Computed values

Compound; Space group; Case; Method; Remark; Result
N-doped Σ9 (221)[1-10] symmetric tilt grain boundary in fcc Ir; -; interstitial, 1.13 solute atoms per nm²; PBEsol + SOC + Landauer transport; "the same calculation in r2SCAN missed its lab check on pure metals' clean boundaries; may not be converged"; "solute-induced increase in specific grain boundary resistance 0.025 fΩ m²; ASR (area-specific resistance) 0.697 fΩ m²; 1 − T̄ (T̄ = mean electron transmission probability) 56.6 %; specific Landauer conductance (per unit area) 0.8126 ×10¹⁵ S/m²"
wurtzite AlN; P63mc; Ru on Al's site, in the growth that favours it most, with chemical potentials relative to the elements of 0 eV for Ru and -2.23 eV for Al; r²SCAN with HSE06 band edges; "an unsure finite-size correction; not checked against measurements"; "formation energy at the VBM for charge state +3 0.27 eV; formation energy at the VBM for charge state -3 18.20 eV; formation energy at the VBM for charge state -4 24.40 eV"
CH3CH2CH2CH3 adsorbed on Ru(10-11); -; -; r²SCAN+rVV10//rev-vdW-DF2; the same calculation in rev-vdW-DF2 missed its lab check on binding energies; "harmonic Gibbs free energy of adsorption at 10 Pa and 200 °C 0.34 eV; harmonic Gibbs free energy of adsorption at 10 Pa and 300 °C 0.58 eV; harmonic Gibbs free energy of adsorption at 10 Pa and 400 °C 0.81 eV"
Ir_2 adsorbed on Si(100)-(2×1) with every dimer terminated as NH2–Si–Si–H and all NH2 ends on the same side of the row; -; lowest form found, including any reaction with the surface; DFT (PBEsol); "the same calculation in r2SCAN+rVV10 missed its lab check; an atom lies within the surface; it reacts with the surface, and a lower structure may well be missing"; "−E_form per atom of the adsorbed cluster, relative to isolated adatoms (positive = stable) 0.20 eV; energy per atom relative to the bulk metal 1.07 eV; E_b/n relative to isolated gas-phase atoms (positive = bound) 7.31 eV"
alpha-Al2O3; -; Pt_i defect, in its lowest form at each charge; DFT (r2SCAN); not checked against measurements; "relaxation volume ΔV_rel of the +1 charge state, Fermi energy at the valence band edge 21.9 Å³; ΔV_rel (q = +1, E_F = E_C) 29.8 Å³"
low-density a-InGaZnO4 (ρ = 5.53 g/cm³); -; "O atom (neighbours Ga at 1.86 Å (which has 3 O), Zn at 2.04 Å (5 O), Zn at 2.05 Å (4 O), Zn at 2.06 Å (5 O); 2.8 Å from the defect) at an O vacancy (charge +1; the missing O was bonded to 2 In and 1 Ga; nearest metals Ga at 1.8 Å, In at 2.4 Å, In at 3.0 Å, Zn at 3.1 Å and In at 3.4 Å)"; LAK on r²SCAN geometries; "a learned potential made the glass; it may ionize in a larger cell; this form is never the stable one in HSE06"; "s-channel spin population in the atom's projector augmented-wave sphere 0.009 electrons; p spin population ρ_p inside the atom's PAW sphere 0.069 electrons"
monoclinic (P21/c) HfO2 with La on 6.25% of the cation sites and F on 3.12% of the anion sites; -; stress-free, one quasi-random Hf30La2O62F2 cell; hybrid DFT (HSE06); not checked against measurements; theoretical band gap (counting any defect levels) 5.84 eV
amorphous oxide with a metal composition of In:Ga:Zn = 2:1:1; -; "In atom (bonded to 6 O; 3.03 Å from the defect) at interstitial H (charge -1; as a hydroxyl; nearest metals Zn at 2.5 Å, Ga at 2.8 Å, In at 2.8 Å, In at 3.0 Å and In at 3.0 Å)"; LAK on r²SCAN geometries; "such values missed their lab check, which had only other elements; a learned potential made the glass; it may ionize in a larger cell; metals trap two of the electrons, and in HSE06 such forms are almost never as stable as charge +1"; ¹¹⁵In C_Q 177 MHz
short-circuited SrVO3/BaTiO3/SrVO3 (001) capacitor with a tetragonal P4mm film and SrO-terminated electrodes; -; 17 cation planes thick, ending in TiO2, cubic perovskite SrVO3 strained to fit the film, abrupt single-domain model; spin-polarized r²SCAN+rVV10 on geometries relaxed without spin; "the same calculation in r2SCAN+rVV10 missed its lab check; sensitive to spin; carriers spilled into the film in r2SCAN+rVV10, so barriers and fields reflect a pinned band edge, not the interface; includes any change in the interface's bonding"; change in electron Schottky barrier height on polarization reversal (P away from minus toward the electrode) 0.89 eV
first transition state in the aqueous cleavage of the Si-O bond of C6H18O3Si3 (SMILES C[Si]1(C)O[Si](C)(C)[O:2][Si:1](C)(C)O1, between its mapped atoms) by acid hydrolysis with H3O⁺; -; "3 further explicit waters, etchant at 1 mol/L, associative path; at this point: Si-O forms and H transfer"; B3LYP-D4/C-PCM; -; "d(Si–O) for the bond to the leaving group 1.651 angstrom; modulus of the imaginary frequency ω_i 93 cm-1; Si···O distance for the bond being formed 2.468 angstrom; angle between the forming bond and the leaving-group bond 82 deg"
Si(CH3)(N(CH3)2) adsorbed on the Mo (110) facet; -; -; rev-vdW-DF2; -; "Bader charge on the adsorbate (net) -0.29 e; change in work function due to adsorption of one adsorbate per 1.12 nm² -0.69 eV; top harmonic vibrational frequency of the adsorbed species 3020 cm-1"
Cl substituting for Al at the Σ5 (310)[001] symmetric tilt grain boundary in CsCl-type IrAl; -; substituting for Al 0.8 Å from the boundary plane, one solute atom per 0.85 nm²; DFT (r2SCAN); "not checked against measurements; the solute relaxes over 1 Å off that site"; ΔE_seg from a substitutional site in bulk IrAl (negative = attractive) -2.81 eV
amorphous SiO2 slab terminated by 4.1 F per nm²; -; inhibitor layer of aniline (bound by aniline + F* → C6H6N* + HF), 1.45 nm² cell; HSE06-D3(BJ)//r²SCAN+rVV10; "r2SCAN+rVV10 missed its lab check on layers' densities and losses; one patch of a glass that a learned potential made; the full layer is unfavourable at 200 °C and 100 Pa; the slab has a lower form; this layer may not form"; coverage at saturation, defined by site exhaustion or by further molecules gaining over 0.5 eV less than the first 3.4 molecules per nm²
8-formula-unit perovskite BaTiO3 cell containing 1 Ti in place of Ba and 1 vacant Ba site; -; lowest arrangement found, stress-free, space group Pm, pseudocubic axes a ≤ b ≤ c; DFT (PBEsol); not checked against measurements; "unit cell parameter a 3.848 angstrom; b lattice parameter 3.860 angstrom; c 4.338 angstrom; cell volume per formula unit 64.42 Å³; average bond angle at the anions bridging octahedra 160.3 deg; maximum deviation from 90° of the angles between lattice vectors 1.8 deg"
substrate-free HfO2 film 8 cation layers thick, cut parallel to the (112) plane of the tetragonal P42/nmc crystal; -; indexed on a 3.6 × 3.6 × 5.2 Å cell, with 1 × (O added as a peroxide) on each face per 36 Å² cell; one-shot HSE06 on r²SCAN+rVV10 orbitals and geometries; "this method missed its lab check; the k-mesh can miss a band edge"; "IE from the bulk valence band edge (higher-E_vac face) 9.33 eV; depth of the bulk valence band maximum below the lower of the two surface vacuum levels 8.27 eV"
pseudomorphic Ir overlayer on W(100); -; 2 monolayers; r²SCAN+rVV10; the slab's magnetism may be an artefact; "vacuum level relative to the Fermi level 4.94 eV; nearest-neighbour distance between first-layer atoms and substrate W atoms 2.57 angstrom; first-layer Bader charge per atom -0.58 e; absolute Hirshfeld spin moment per atom of the top layer 0.02 Bohr magnetons; ε_d − E_F (top layer) -1.78 eV"